First-principles data

| compound | symmetry | measured | method | remark | result |
|---|---|---|---|---|---|
| FeIrPd<sub>2</sub> | I4/mmm, tetragonal | - | r2SCAN | - | highest magnetic moment on any atom 3.44 Bohr magnetons; magnetisation μ<sub>0M</sub> 1.04 T; absolute value of the spin polarization at E<sub>F</sub> 41 %; energetic preference for ferromagnetism over the lowest-lying alternative ordering 93.7 meV per magnetic atom |
| 4H-SrMnO<sub>3</sub> | - | SrMnO3 (cubic, Pm-3m): ordered moment = 2.6 μB (for Mn, 77 K) | r²SCAN+U | - | highest magnetic moment on any atom 2.51 Bohr magnetons; magnetisation μ<sub>0M</sub> 0.00 T; energetic preference for ferromagnetism over the lowest-lying alternative ordering -71 meV per magnetic atom |
| WO<sub>2</sub> | P2<sub>1</sub>/c, monoclinic | - | r²SCAN+U | - | highest magnetic moment on any atom 0.62 Bohr magnetons; magnetisation μ<sub>0M</sub> 0.00 T |
| Mn<sub>10</sub>Ga<sub>3</sub>Ge<sub>3</sub> | P-62m, hexagonal | - | PBEsol | - | highest magnetic moment on any atom 2.96 Bohr magnetons; magnetisation μ<sub>0M</sub> 1.43 T; absolute value of the spin polarization at E<sub>F</sub> 17 %; energetic preference for ferromagnetism over the lowest-lying alternative ordering 13 meV per magnetic atom |
| Cu<sub>3</sub>SnO<sub>4</sub> | P1, triclinic | - | r²SCAN+rVV10 | - | highest magnetic moment on any atom 0.60 Bohr magnetons; magnetisation μ<sub>0M</sub> 0.00 T; absolute value of the spin polarization at E<sub>F</sub> 0.00 %; energetic preference for ferromagnetism over the lowest-lying alternative ordering -55 meV per magnetic atom |
| V2SiSe5 | P-1 | - | r²SCAN+rVV10 | the magnetic order is undecided | highest magnetic moment on any atom 2.09 Bohr magnetons; magnetisation μ<sub>0M</sub> 0.25 T; absolute value of the spin polarization at E<sub>F</sub> 100 %; energetic preference for ferromagnetism over the lowest-lying alternative ordering 0.0 meV per magnetic atom |
| CaBiFeO4 | Pnma | - | r²SCAN+U | - | highest magnetic moment on any atom 3.69 Bohr magnetons; magnetisation μ<sub>0M</sub> 0.00 T; energetic preference for ferromagnetism over the lowest-lying alternative ordering -5.1 meV per magnetic atom |
| Au<sub>2</sub>RuO<sub>5</sub> | C2/m, monoclinic | - | r2SCAN | - | highest magnetic moment on any atom 0.61 Bohr magnetons; magnetisation μ<sub>0M</sub> 0.00 T; energetic preference for ferromagnetism over the lowest-lying alternative ordering -58 meV per magnetic atom |